Simulation summary

monoclinic HgCd2In2Br6 (space group #10) / r2SCAN+rVV10 / bare conduction-electron plasma energy Ep: 1.64 eV / lowest principal unscreened plasma frequency: 0.50 eV / energy of the lowest-lying plasmon: 2.09 eV / extent of the optically clear region above the plasmon energy: 0.39 eV / percentage of solar radiation absorbed by an opaque slab: 70 % / fraction of daylight transmitted by a 10-nm-thick film: 89 %
tetragonal RbAuBr2Cl (space group #139) / r2SCAN+rVV10 / electric field gradient Vzz at Rb: -0.16 ×10²¹ V/m² / Rb-site field-gradient asymmetry parameter: 0.00 / magnitude of e²qQ/h at the Rb site: 0.516 MHz / highest zero-field quadrupole resonance frequency of the Rb nuclei: 0.258 MHz / electric field gradient Vzz at Br: 54.6 ×10²¹ V/m² / Br-site field-gradient asymmetry parameter: 0.04
NaTlCaCl4 (space group Imma) / r2SCAN+rVV10 shifted to the HSE06 gap / E_onset (direct absorption, α = 1/μm): 5.37 eV / theoretical blueshift of the absorption onset from the bandgap: 0.16 eV / E_onset (direct absorption, α = 10/μm): 5.47 eV / α_dir(589 nm): 0.00 per μm / limiting efficiency of a 0.5-micrometre-thick solar cell based on the direct absorption spectrum: 0.0 %
rhombohedral RbCa2NpO6 (space group #146) / HSE06 / theoretical bandgap energy: 3.30 eV
orthorhombic TaZnAl (space group #38) / r²SCAN / enthalpy of formation: -0.32 eV per atom
trigonal V8Ga4CN3 (space group #164) / r²SCAN / average Bader volume per V atom: 9.6 Å3 / average Bader volume per Ga atom: 17.5 Å3 / average Bader volume per C atom: 10.3 Å3 / average Bader volume per N atom: 9.7 Å3
orthorhombic Sc4AuGa3 (space group #25) / r²SCAN / plasma energy ħω_p: 3.18 eV / square root of the mean-square Fermi velocity: 3.45 ×10⁵ m/s / ρλ: 18.2 ×10⁻¹⁶ Ω m² / ħω_p,min: 1.90 eV / largest principal plasma frequency: 4.50 eV / resistivity × MFP along the best axis: 9.94 ×10⁻¹⁶ Ω m²
orthorhombic Sc4TeS2 (space group #63) / r²SCAN / energy width ΔE of the hyperbolic window: 0.00 eV / average interband contribution to Im(ε) in the 800–2500 nm range: 35
Bi3AlSe6 (space group Cmc21) / r2SCAN+rVV10 / avg. Bader charge (Bi): 1.22 e / avg. Bader charge (Al): 2.21 e / avg. Bader charge (Se): -0.98 e
tetragonal Ca2Ni6As5 (space group #139) / r²SCAN / B0: 105 GPa
orthorhombic Ba2NiRhBi4 (space group #38) / r2SCAN+rVV10 / Bi 6s orbital occupancy per atom: 1.8 / EF-referenced center of mass of the occupied Bi 6s partial DOS: -11.03 eV / Bi 6p orbital occupancy per atom: 3.7 / EF-referenced center of mass of the occupied Bi 6p partial DOS: -2.76 eV
orthorhombic sodium metagermanate (Na2GeO3) (space group #36) / HSE06 / theoretical direct band gap: 5.16 eV / theoretical band-gap energy (incl. SOC): 4.92 eV
rhombohedral dititanium nitride (Ti2N) (space group #166) / r²SCAN / total magnetic moment per atom: 0.00 μB per atom
Ca2ScGaSe5 (space group Cmc21) / r²SCAN / ΔE(VB1–VB2): 0.01 eV
hexagonal Pt2ZrAl (space group #194) / r²SCAN / Zr 4d orbital occupancy per atom: 2.9 / EF-referenced center of mass of the occupied Zr 4d partial DOS: -2.78 eV / Pt 5d orbital occupancy per atom: 8.9 / EF-referenced center of mass of the occupied Pt 5d partial DOS: -3.93 eV / Al 3p orbital occupancy per atom: 2.4 / EF-referenced center of mass of the occupied Al 3p partial DOS: -3.49 eV
cubic La6Mg2N (space group #225) / r²SCAN / closest La–N contact distance: 2.49 Å / closest La–Mg contact distance: 3.69 Å